Simulation summary

We ran PBE+D4 on AlB5N6 in R32, #155 (+1.6% [11-20] uniaxial strain) and found that its mean electron effective mass is 0.98 m_e. When cubic strontium zirconium oxide is calculated with WC, the mean electron effective mass is 0.48 m_e. When InSc3O6 in Pm is calculated with rev-vdW-DF2, the mean electron effective mass is 0.53 m_e. When Hf2InLiO6 in R3, #146 is calculated with PBEsol, the mean electron effective mass is 0.50 m_e.